DFT results

When WMoO6 (space group P4mm) (+1.2% biaxial strain in the (001) plane) is calculated with DFT (PBE) (remark: doubtful), the energy relative to the unstrained cell is 4.839 meV/atom.
When Zr2TiSnS8 (space group C2/m) (+0.8% biaxial strain in the (100) plane) is calculated with DFT-LDA, the energy relative to the unstrained cell is 0.599 meV/atom and the mean in-plane stress, positive in tension is 0.563 GPa.
We ran PET-OMAD-S (machine-learned potential) on monoclinic Sn4GeSi7 (space group Pm) ((001)-plane biaxial strain: -3%, cell clamped out of plane) and found that its energy relative to the unstrained cell is 23.11 meV/atom and its mean in-plane stress, positive in tension is -5.388 GPa.
When antifluorite Na2Se ([001] axis strained uniaxially by -2%) is calculated with MACE-MPA-0 (machine-learned potential), the energy relative to the unstrained cell is 1.346 meV/atom and the uniaxial stress, positive in tension is -0.801 GPa.
We ran DFT (PBEsol) on monoclinic TiSiN2O (space group Cc) ((001)-plane biaxial strain: +2.4%, cell clamped out of plane) and found that its energy relative to the unstrained cell is 14.75 meV/atom and its mean in-plane stress, positive in tension is 6.962 GPa.
When orthorhombic FePtPdNi (space group Cmmm) ((001) biaxial strain, ε = +1.5%) is calculated with PET-OMat-S (machine-learned potential), the energy relative to the unstrained cell is 6.155 meV/atom and the mean in-plane stress, positive in tension is 4.785 GPa.
We ran DFT-LDA on In2GaAlSbAs3 (space group Cm) (-3% uniaxial strain along [100]) and found that its energy relative to the unstrained cell is 7.373 meV/atom and its uniaxial stress, positive in tension is -2.906 GPa.
When hexagonal SnSiO4 (space group P63) ((0001)-plane biaxial strain: -3%, cell clamped out of plane) is calculated with DFT (PBE), the energy relative to the unstrained cell is 7.530 meV/atom and the mean in-plane stress, positive in tension is -1.998 GPa.
When Mg4Zn3O7 (space group Imm2) (+2% biaxial strain in the (010) plane) is calculated with rigid-ion Morse (force field), the energy relative to the unstrained cell is 7.081 meV/atom and the mean in-plane stress, positive in tension is 5.765 GPa.
When PtNi4Zn5 (space group C2/m) (+1.5% uniaxial strain along [100]) is calculated with DFT (PBE) (remark: doubtful: it includes the strain energy of another functional's geometry), the energy relative to the unstrained cell is -1.152 meV/atom.
We ran DFT (PBEsol) on monoclinic In2Ge2O7 ((001) biaxial strain, ε = -1.5%) and found that its energy relative to the unstrained cell is 3.565 meV/atom and its mean in-plane stress, positive in tension is -2.778 GPa.
We ran PET-MAD-S 1.6 (machine-learned potential) on monoclinic GaAl7P8 (space group Pm) ([010] axis strained uniaxially by -1%) and found that its energy relative to the unstrained cell is 0.798 meV/atom and its uniaxial stress, positive in tension is -1.284 GPa.
We ran GFN1-xTB (tight binding) on monoclinic Bi4Te3SSe2 (space group Pm) ([001] axis strained uniaxially by -3%) and found that its energy relative to the unstrained cell is 2.245 meV/atom and its uniaxial stress, positive in tension is -0.876 GPa.
We ran PET-MAD-S 1.6 (machine-learned potential) on orthorhombic Ge7Si (space group Pmm2) ((100) biaxial strain, ε = +1.5%) and found that its energy relative to the unstrained cell is 4.162 meV/atom and its mean in-plane stress, positive in tension is 1.959 GPa.
We ran DFT (PBE) on orthorhombic Pb2HfTiO6 (space group Pmm2) ((001) biaxial strain, ε = -2%) and found that its energy relative to the unstrained cell is 4.390 meV/atom and its mean in-plane stress, positive in tension is -2.078 GPa.
When monoclinic BaTiO3 (space group Pm) ((001) biaxial strain, ε = +1.5%) is calculated with rigid-ion Morse (force field) (remark: doubtful), the energy relative to the unstrained cell is 3.570 meV/atom and the mean in-plane stress, positive in tension is 2.925 GPa.
When tetragonal CsTiICl2 (space group P4/mmm) ([100] axis strained uniaxially by -1.5%) is calculated with PET-OMat-S (machine-learned potential), the energy relative to the unstrained cell is 0.475 meV/atom and the uniaxial stress, positive in tension is -0.362 GPa.
When orthorhombic GeZrO4 (space group Cmmm) ([010] axis strained uniaxially by -1%) is calculated with PET-MAD-S 1.6 (machine-learned potential), the energy relative to the unstrained cell is 1.626 meV/atom and the uniaxial stress, positive in tension is -4.836 GPa.
When trigonal Ga4TeSeS2 (space group P3m1) ([1-100] axis strained uniaxially by +1%) is calculated with PET-OMAD-S+D3(BJ) (machine-learned potential), the energy relative to the unstrained cell is 0.570 meV/atom and the uniaxial stress, positive in tension is 0.835 GPa.
When orthorhombic WTiO4 (space group Pmn21) (+2.4% shear, axes [010] and [001]) is calculated with PET-MAD-S 1.6 (machine-learned potential), the energy relative to the unstrained cell is 4.879 meV/atom and the shear stress is 6.042 GPa.
When orthorhombic GeSe2 (space group Fdd2) ((001) biaxial strain, ε = +2.25%) is calculated with SevenNet-0 (machine-learned potential) (remark: doubtful: it relaxed to a cell whose proportions differ from the given one's by over 8%), the energy relative to the unstrained cell is 1.611 meV/atom and the mean in-plane stress, positive in tension is 0.316 GPa.
We ran PET-OMat-S+D3(BJ) (machine-learned potential) on rhombohedral LaBiFe2O6 (space group R3) ((11-20) biaxial strain, ε = -4.5%) and found that its energy relative to the unstrained cell is 38.47 meV/atom and its mean in-plane stress, positive in tension is -10.94 GPa.
When a sheet of SnSSe (under an in-plane biaxial strain of +1.2%) is calculated with SCAN, the energy relative to the unstrained cell is 3.289 meV/atom and the mean in-plane stress, positive in tension is 1.102 N/m.
We ran DFT (PBEsol) on orthorhombic In2Ga2P3Sb (space group Amm2) ((010) biaxial strain, ε = +1%) and found that its energy relative to the unstrained cell is 1.847 meV/atom and its mean in-plane stress, positive in tension is 1.250 GPa.
When tetragonal MgZnO2 (space group I-42d) ((100) biaxial strain, ε = -0.5%) is calculated with rigid-ion Morse (force field), the energy relative to the unstrained cell is 0.132 meV/atom and the mean in-plane stress, positive in tension is -0.364 GPa.
We ran PET-MAD-S 1.6 (machine-learned potential) on trigonal MgZn2O3 (space group P3m1) ((0001)-plane biaxial strain: +2.4%, cell clamped out of plane) and found that its energy relative to the unstrained cell is 13.09 meV/atom and its mean in-plane stress, positive in tension is 7.078 GPa.
We ran SevenNet-l3i5 (machine-learned potential) on cubic AcH2 (space group Fm-3m) ([111] axis strained uniaxially by -2.25%) and found that its energy relative to the unstrained cell is 0.876 meV/atom and its uniaxial stress, positive in tension is -0.901 GPa.
We ran rev-vdW-DF2 on monoclinic WMoTe4 (space group C2/m) ([010] axis strained uniaxially by +0.75%) and found that its energy relative to the unstrained cell is 0.500 meV/atom and its uniaxial stress, positive in tension is 0.878 GPa.
We ran DFT (PBE) on AuCuSn8 (space group C222) (+1.6% uniaxial strain along [010], other dimensions held) and found that its energy relative to the unstrained cell is 1.113 meV/atom and its uniaxial stress, positive in tension is 0.888 GPa.
When hexagonal TaVN2 (space group P-6) ([0001] axis strained uniaxially by +0.75%) is calculated with DFT (PBE), the energy relative to the unstrained cell is 0.947 meV/atom and the uniaxial stress, positive in tension is 4.261 GPa.
When tetragonal HfZrO4 (space group P-4m2) ([001] axis strained uniaxially by -3%) is calculated with MACE-MPA-0+D3(BJ) (machine-learned potential), the energy relative to the unstrained cell is 10.14 meV/atom and the uniaxial stress, positive in tension is -9.968 GPa.
We ran DFT (PBE) on Cs2PtC2 (space group P-3m1) (-2.25% biaxial strain in the (10-10) plane, other dimensions held) and found that its energy relative to the unstrained cell is 16.57 meV/atom and its mean in-plane stress, positive in tension is -4.013 GPa.